First-principles data

Compound; System; Method; Remark; Result
amorphous InGaZnO4 of low density (5.24 g/cm³); "O atom (neighbours Ga at 1.80 Å (which has 3 O), Zn at 1.94 Å (4 O), Zn at 1.95 Å (4 O); 2.91 Å from the defect) at an O vacancy holding one H (charge +1; as H on metal; the missing O was bonded to 2 Ga and 1 Zn; nearest metals Ga at 1.7 Å, Ga at 1.8 Å, Zn at 3.4 Å, Ga at 3.9 Å and In at 3.9 Å)"; r²SCAN ΔSCF; "not checked against measurements; a learned potential made the glass; without the cell's charged background, about 0.2 eV higher per unit of positive charge"; O 1s XPS binding energy shift vs. the mean over O atoms in the defect-free film -0.35 eV
α-quartz silica; nearest-neighbor S_O–B_Si pair, charge -1, C1 symmetry, local vibrational mode: the 2nd highest of 2, in a phonon gap; DFT (r2SCAN); "its lab check passed, but had no case like this; may lie within the host's longitudinal optical band"; "harmonic vibrational frequency 909 cm⁻¹; ω_harm (defect B: ¹¹B → ¹⁰B) 931 cm⁻¹"
near-interfacial O_i defect in an a-HfO2/a-In3GaZn2O8 stack; 5.8 Å into the amorphous In3GaZn2O8 from interface 2, bonded to 1 O at charge +2, bonded to 1 Ga + 2 In + 1 Zn at charge -2; DFT (r2SCAN); "one site in one model; a metastable level in HSE06; the glass itself may hold the carrier; the defect moves or rebonds away from this site; not converged with the cell's size; the same calculation in HSE06 missed its lab check"; (-1/-2) charge transition level above the VBM of amorphous In3GaZn2O8 0.54 eV
single Cl atom inserted into amorphous TaN; averaged over supercells, no ZPE correction; PBEsol on rescaled r²SCAN geometries; "not checked against measurements; a most stable site has a host atom moved to another place, and a lower one may have been missed; the glass itself settled at a site, which makes this unsure; a learned potential made the glass"; incorporation energy per atom at the most stable site (Cl2 gas reference) -0.91 eV